First-principles data

PBE+D3(BJ) run on Sn2SSe3 (space group C2/m) finished: volume = 24.8 Å³ per atom